Simulation summary

- Co7Cu3 [P3m1], Ni-on-Co substitution (Ni_Co) (site 7 of 7), with 14.3% nickel: DFT-PBEsol D(E) averaged from about 0.4 eV below to about 0.4 eV above E_F 0.859 states/eV per atom, electron spin polarization in an energy window around E_F -56.50 %, total magnetic moment per cell 10.29 μ_B, maximum local spin moment 1.687 μ_B
- Ag7Cu2 [C2/m], neutral interstitial B atom (B_i), cell size N_atoms = 36: r2SCAN+D3(BJ)-ATM D(E) averaged from about 0.4 eV below to about 0.4 eV above E_F 0.255 states/eV per atom
- FeIr7 [I4/mmm]: DFT (r2SCAN) D(E) averaged from about 0.4 eV below to about 0.4 eV above E_F 0.816 states/eV per atom, maximum local spin moment 3.323 μ_B
- La2FeZnC [P4/mmm], Ga-on-Zn substitution (Ga_Zn), with 16.7% gallium: HSEsol D(E) averaged from about 0.4 eV below to about 0.4 eV above E_F 0.547 states/eV per atom, electron spin polarization in an energy window around E_F 9.40 %, total magnetic moment per cell 12.65 μ_B, maximum local spin moment 2.709 μ_B
- HfSnS2Te2 [Cm], neutral vacancy on the Sn sublattice (V_Sn) (next to 4 S and 2 Te), cell size N_atoms = 36: HSE12s (remark: doubtful: the average over energy may be far from the value at the Fermi level itself, and can even change the other way) D(E) averaged from about 0.4 eV below to about 0.4 eV above E_F 0.070 states/eV per atom
- TiPt4S3Se7 [P3m1], As-on-S substitution (As_S) (site 1 of 3), substitution level 1/9: rVV10 D(E) averaged from about 0.4 eV below to about 0.4 eV above E_F 0.327 states/eV per atom
- InB4N4P [R3m]: DFT (LDA) D(E) averaged from about 0.4 eV below to about 0.4 eV above E_F 0.145 states/eV per atom
- Pd2In [Pnma]: HSE12s D(E) averaged from about 0.4 eV below to about 0.4 eV above E_F 0.327 states/eV per atom
- Y3RuAl3Sn2 [P31m], neutral vacancy on the Sn sublattice (V_Sn), cell size N_atoms = 27: hybrid DFT (HSE06) D(E) averaged from about 0.4 eV below to about 0.4 eV above E_F 0.286 states/eV per atom
- Heusler FeCo2Ge [Fm-3m], Ti-on-Fe substitution (Ti_Fe), substitution level 1/8: DFT (r2SCAN) D(E) averaged from about 0.4 eV below to about 0.4 eV above E_F 0.240 states/eV per atom, electron spin polarization in an energy window around E_F 53.27 %, total magnetic moment per cell 44 μ_B, maximum local spin moment 3.141 μ_B
- CaAu2GaAl [P4/nmm], neutral vacancy on the Al sublattice (V_Al), cell size N_atoms = 30: DFT-PBEsol D(E) averaged from about 0.4 eV below to about 0.4 eV above E_F 0.438 states/eV per atom
- TaNb4VC3 [P1], neutral vacancy on the vanadium sublattice (v_V), cell size N_atoms = 36: hybrid DFT (HSE06) D(E) averaged from about 0.4 eV below to about 0.4 eV above E_F 0.340 states/eV per atom
- TaW2SnS8, two-dimensional structure: BLYP D(E) averaged from about 0.4 eV below to about 0.4 eV above E_F 0.302 states/eV per atom
- NbWMo2Se8 [Imm2], neutral W antisite on the Se site (W_Se) (site 2 of 4), cell size N_atoms = 24: optB88-vdW D(E) averaged from about 0.4 eV below to about 0.4 eV above E_F 0.432 states/eV per atom
- Cu2NiAlTe4 [I-42m]: BEEF-vdW D(E) averaged from about 0.4 eV below to about 0.4 eV above E_F 0.746 states/eV per atom, excess enthalpy over a mechanical mixture of I-42m Cu3AlTe4 and I-42m Ni3AlTe4 5.941 meV/atom
- Gd3CI3 [P2_1/m]: DFT-PBEsol D(E) averaged from about 0.4 eV below to about 0.4 eV above E_F 1.040 states/eV per atom, electron spin polarization in an energy window around E_F -74.33 %, maximum local spin moment 6.955 μ_B
- TaNbCo3Al3 [P4mm], Au-on-Co substitution (Au_Co) (next to 4 Al, 4 Co and 4 Ta), substitution level 1/12: SOGGA D(E) averaged from about 0.4 eV below to about 0.4 eV above E_F 0.827 states/eV per atom, electron spin polarization in an energy window around E_F -1.80 %, total magnetic moment per cell 5.959 μ_B, maximum local spin moment 0.793 μ_B
- FeIr6Pt [P4/mmm]: TM D(E) averaged from about 0.4 eV below to about 0.4 eV above E_F 1.105 states/eV per atom, electron spin polarization in an energy window around E_F 18.32 %, maximum local spin moment 2.542 μ_B
- AgAl [P21/m], neutral O interstitial, 32-atom cell: DFT (r2SCAN) D(E) averaged from about 0.4 eV below to about 0.4 eV above E_F 0.216 states/eV per atom
- Hf3ZrSb2As2 [P3m1], neutral Hf vacancy (site 3 of 3), 32-atom cell: HISS D(E) averaged from about 0.4 eV below to about 0.4 eV above E_F 0.331 states/eV per atom
- TaNbC2 [P-3m1]: optB88-vdW (remark: doubtful) D(E) averaged from about 0.4 eV below to about 0.4 eV above E_F 0.393 states/eV per atom
- Ti4AuAsN2 [P-6m2]: rMS-RPBEl D(E) averaged from about 0.4 eV below to about 0.4 eV above E_F 0.481 states/eV per atom
- Ti3NbC2N2 [Pm], neutral vacancy on the Ti sublattice (V_Ti) (site 2 of 4), cell size N_atoms = 32: DFT-PBEsol D(E) averaged from about 0.4 eV below to about 0.4 eV above E_F 0.297 states/eV per atom
- Si11C [P-4m2]: DFT (r2SCAN) D(E) averaged from about 0.4 eV below to about 0.4 eV above E_F 0.044 states/eV per atom
- CaPtGe [P31m]: DFT (r2SCAN) D(E) averaged from about 0.4 eV below to about 0.4 eV above E_F 0.404 states/eV per atom
- Ba8AuAg3 [R-3m]: vdW-DF-cx D(E) averaged from about 0.4 eV below to about 0.4 eV above E_F 1.060 states/eV per atom
- Nb3Te2 [I4/mmm], I-on-Te substitution (I_Te), substitution level 1/10: BEEF-vdW D(E) averaged from about 0.4 eV below to about 0.4 eV above E_F 0.585 states/eV per atom
- NbRuCo4 [F-43m], Zr-on-Nb substitution (Zr_Nb), substitution level 1/4: DFT-PBEsol D(E) averaged from about 0.4 eV below to about 0.4 eV above E_F 1.312 states/eV per atom, electron spin polarization in an energy window around E_F -38.80 %, total magnetic moment per cell 23.89 μ_B, maximum local spin moment 1.429 μ_B
- ScFeCo2Sb2 [Pmn2_1], Ru-on-Fe substitution (Ru_Fe), substitution level 1/4: DFT (r2SCAN) D(E) averaged from about 0.4 eV below to about 0.4 eV above E_F 0.413 states/eV per atom, electron spin polarization in an energy window around E_F 43.65 %, total magnetic moment per cell 12 μ_B, maximum local spin moment 3.187 μ_B
- RuCo [P3m1]: TASK D(E) averaged from about 0.4 eV below to about 0.4 eV above E_F 0.953 states/eV per atom, electron spin polarization in an energy window around E_F -19.64 %, maximum local spin moment 1.886 μ_B
- W2ZrMoS8 [Pmm2]: rev-vdW-DF2 D(E) averaged from about 0.4 eV below to about 0.4 eV above E_F 0.294 states/eV per atom
- Mn3Co4Pt [P-4m2], Fe-on-Co substitution (Fe_Co) (site 2 of 3), substitution level 1/16: DFT (r2SCAN) (remark: doubtful: the cells may be in different spin or electronic states, so their differences needn't come from the stated change) D(E) averaged from about 0.4 eV below to about 0.4 eV above E_F 0.640 states/eV per atom, electron spin polarization in an energy window around E_F -34.47 %, total magnetic moment per cell 25.79 μ_B